Calculations on Pu₂Rh₉Ta (P3̄m1, #164) with PBEsol+D3(BJ) (remark: doubtful: a missing or small moment may come from starting with too little spin, or none) yield a heat of formation of -0.31 eV atom⁻¹.
Calculations on the neutral barium vacancy in Ba₂NbO₆Ti (Fm3̄m, #225) (40-atom simulation cell, with respect to the elemental phases) with LDA (remark: doubtful: it includes the strain energy of another functional's geometry) yield a ΔEf of 5.36 eV.
Calculations on a molybdenum substitutional on lanthanum in fergusonite lanthanum niobate (C2/c, #15) (site fraction 1/4) with PBEsol+DMFT yield a largest screened d-shell local moment in the paramagnetic phase of 2.757 μ_B and a largest equal-time local magnetic moment of any d shell of 2.927 μ_B.
With PBEsol, we obtain for a scandium substitutional on zinc in chalcopyrite zinc tin arsenide (site fraction 1/8) a substitutional energy of -0.39 eV.
With HSE06, we obtain for FeNiPt₂ (P4/mmm, #123) a DOS near EF (about ±0.4 eV) of 0.315 states/eV per atom, a spin polarization near EF of -47.04 % and a largest atomic spin magnetic moment of 3.743 μ_B.
With r2SCAN+rVV10, we obtain for the (100) BCuHg₂S₄ surface (I4̄, #82) (film thickness 8.2 Å) (remark: doubtful: a missing or small moment may come from starting with too little spin, or none) a work function Φ of 5.48 eV.
With MACE-MPA-0 (machine-learned potential), we obtain for the neutral tin vacancy (site 3 of 3) in PtS₅Sn₃Te₃ (Cm, #8) (24-atom simulation cell, with respect to the elemental phases) (remark: doubtful: it includes the strain energy of another functional's geometry) a ΔEf of 1.31 eV.
Calculations on a germanium substitutional on boron (site 1 of 2) in Al₃As₆B₂In (P1, #1) (site fraction 1/4) with AM05 (remark: doubtful: it includes the strain energy of another functional's geometry) yield a substitutional energy of -1.28 eV.